{"compound": "MoNi3", "space_group": "Pm-3n", "method": "DFT (PBEsol)", "formation energy per atom [eV per atom]": -0.06}
{"compound": "La3Pt2N3P2", "space_group": "#139", "method": "hybrid DFT (HSE06)", "formation energy per atom [eV per atom]": -1.19}